{"formula": "outward diffusion of N at the stepped Ru(10-15) surface", "case": "1.0 N atoms/nm², from its most stable site up to 2.15 Å deep to that on the surface", "xc": "RPBE + harmonic transition-state theory on rescaled rev-vdW-DF2 geometries and vibrations", "remark": "the same calculation in rev-vdW-DF2 missed its lab check; almost no barrier, so only a formal rate", "log10 k (k in s⁻¹) at 200 °C": 13.0, "log10 k (k in s⁻¹) at 300 °C": 13.0, "log10 k (k in s⁻¹) at 400 °C": 13.0}
{"formula": "indium gallium zinc oxide (InGaZnO4)", "sg": "#10", "case": "O–O defect pair (O_i–O_i), with its cations ordered, net spin 1 μB at charge -1 and 0 μB at charge -2", "xc": "HISS", "remark": "one charge is never the lowest (negative U); the pair isn't bound at some charges; such values missed their lab check", "vertical excitation energy from the defect level to the CBM, initial charge state -2 [eV]": 2.84, "vertical transition energy for radiative hole capture, initial charge state -2 [eV]": 1.20, "Franck-Condon photoionization energy for hole release from charge -1 [eV]": 4.04}
{"formula": "the reaction Al(CH3CH(CH2)CH3)I* → Al(CH3CH(CH2)CH3)* + I* on Al/Cu-terminated η2-CuAl(001) (axes b < c < a)", "xc": "rev-vdW-DF2", "dTS(Al-I), breaking bond [Å]": 3.26, "TS imaginary mode frequency with a frozen slab (absolute value) [cm-1]": 14, "ZPE difference between transition state and initial state [eV]": 0.00}
{"formula": "diamond-cubic germanium", "sg": "#227", "case": "Bi–P defect pair (BiGe–PGe), net spin 0 μB at charge +2 and 1 μB at charge +1", "xc": "HISS", "remark": "one charge is never the lowest (negative U); the pair isn't bound at some charges; such barriers missed their lab check, and real ones can be far lower", "Eb,p (classical, CC diagram, q = +1 before capture) [eV]": 0.03}
{"formula": "reactant complex of the gas-phase abstraction TaH3Cp2 + NH2 → TaH2Cp2 + NH3", "case": "doublet", "xc": "ωB97X-D3(BJ)", "d(Ta–H) for the bond broken by the reaction [Å]": 1.76, "Ta-H Mayer bond order (bond broken by the reaction)": 0.88, "distance between the N and H atoms that become bonded in the reaction [Å]": 3.05, "N–H Mayer BO (bond made in the reaction)": 0.00}
{"formula": "product complex formed when Sn(N(CH3)2)4 is protonolyzed by HCOOH in the gas phase to Sn(N(CH3)2)3(HCOO) and HN(CH3)2", "case": "singlet", "xc": "ωB97M-V//ωB97X-D3(BJ)", "remark": "not checked against measurements", "relative enthalpy at 298 K (vs. separated reactants) [kJ mol⁻¹]": -116.6}
{"formula": "hexagonal lanthanum sesquioxide", "case": "Ge–vacancy defect pair (GeLa–VO), charge +3, on the O site with 6 La at 2.73 Å and the O site with 4 La at 2.37 to 2.45 Å", "xc": "r2SCAN", "remark": "such values missed their lab check, which had only other elements", "initial-state La 3d core-level binding energy shift relative to the pristine crystal for an atom 4.8 Å from the defect center [eV]": 0.34, "initial-state La 3d core-level binding energy shift relative to the pristine crystal for an atom 5.4 Å from the defect center [eV]": 0.54}
{"formula": "hydroxylated α-quartz SiO2(10-10) with 7.6 vicinal silanols nm⁻²", "case": "etch step (*O)3SiF + HF(g) + NH3(g) → (*O)2SiF2 + *OH + NH3(g) (HF breaking the Si-O back bond, with NH3 as the proton's relay), 1.31 nm² cell", "xc": "r²SCAN+rVV10", "remark": "this method missed its lab check on barriers; a higher saddle may lie on the way; a proton is already shared or passed in the adsorbed state; the reference surface relaxed to a lower form", "E(TS) − E(adsorbed reactants) [eV]": 1.75}
{"formula": "transition state for diffusion of N into the Si-terminated C49-TiSi2(021) surface", "case": "axes a < c < b, the most weakly bound atom of an adsorbed layer of 4.9 N atoms/nm² (4 per cell), with the others left on the surface, between its most stable site on the surface and that up to 2.37 Å deep", "xc": "rev-vdW-DF2", "remark": "the real surface would probably be partly covered by its own adatoms", "height h of N above the top atoms of the bare surface [Å]": -0.53, "N–Si nearest-neighbour distance [Å]": 1.81, "N–Ti nearest-neighbour distance [Å]": 1.98, "r(N···N) to the closest other N in the layer [Å]": 2.57, "net Bader charge of N [e]": -1.84}
{"formula": "HfO2", "sg": "Pca21", "case": "interstitial Mn", "xc": "r2SCAN", "remark": "this charge state isn't settled", "closest manganese–oxygen distance, charge state +5 [Å]": 1.86, "closest manganese–oxygen distance, charge state +1 [Å]": 1.91, "closest manganese–oxygen distance, charge state 0 [Å]": 1.91}
{"formula": "NH-terminated TiN(111), with NH occupying all the next-layer N sites", "case": "those unreacted N-H bonds that were held in place (5 per cell) around the step N-H* + MoO2Cl2 → N-MoO2Cl* + HCl, 0.9 nm² cell", "xc": "finite-field PBEsol", "remark": "not checked against measurements; an idealized termination; each bond is taken as a local mode", "total IR intensity of their stretching modes before the reaction step (electric field normal to the surface) [km/mol]": 4}
{"formula": "amorphous 1:1:4 indium-gallium-zinc oxide", "case": "O atom (bonded to 1 In and 3 Zn; 2.68 Å from the defect) at an O vacancy holding two H (charge 0; as two H on metals; the missing O was bonded to 1 In, 1 Ga and 2 Zn; nearest metals Ga at 1.8 Å, Zn at 2.1 Å, In at 2.4 Å, Zn at 2.6 Å and Ga at 3.3 Å)", "xc": "HSE06 on r²SCAN geometries", "remark": "such values missed their lab check; a learned potential made the glass", "¹⁷O QCC (C_Q) [MHz]": -1.61}
{"formula": "4H-carborundum", "sg": "#186", "case": "P–Sc defect pair (PC–ScSi), 4H polytype, charge +1, spin 1/2, on the quasi-cubic site of C and the quasi-cubic site of Si, about Cs symmetry, nucleus: P with 3 Si at 2.14 to 2.16 Å and 1 Sc at 2.43 Å, part of the defect, 3.32 Å from the atom with the most spin", "xc": "r²SCAN on HSE06 geometries", "remark": "the isotropic part lacks core polarization", "A_iso(³¹P) [MHz]": -0.36, "anisotropic part of the ³¹P hyperfine tensor, (A∥ − a_iso)/2 [MHz]": 2.85}
{"formula": "B substituting for Si at the metastable form of the coincidence interface of Si-terminated NiSi2(111) with N-terminated TiN(111)", "case": "substituting for Si 0.2 Å from the interface plane, one solute atom per 0.88 nm², matched at 7:12 surface cells, rotated by 10.9°, TiN strained by -2.8% and -2.8%", "xc": "r2SCAN", "remark": "not checked against measurements; an idealized interface, with no sites tried inside the TiN; the clean interface may be only metastable", "segregation energy E_seg (zero: solute substituting in bulk NiSi2, negative: bound) [eV]": -0.45}
{"formula": "single SnSe sheet adopting the SnS crystal structure", "case": "at -1% biaxial strain, in a form that is relaxed from a start with the two planes slid opposite ways, and the metals close together between the chalcogens, on the polar form's lattice", "xc": "LDA", "remark": "not checked against measurements; it has no polar well", "total energy with respect to the polar structure [meV per 4-atom cell]": 334.88}
{"formula": "dissociation of adsorbed SiH3Cl into adsorbed SiH2Cl and H on F-covered, Si-terminated tetragonal MoSi2(112) (16.9 F nm⁻²)", "case": "1.24 nm² cell", "xc": "harmonic transition-state theory on optB88-vdW//rev-vdW-DF2", "remark": "the same calculation in rev-vdW-DF2 missed its lab check on clean surfaces' barriers; the layer has a lower arrangement that the search missed; the surface itself rearranges; the layer rearranges into a higher form than its reference, and a lower one may exist; may include a further rebuilding of the surface", "decadic logarithm of the reactive sticking coefficient at 300 °C in the absence of blocking by the layer": -16.2}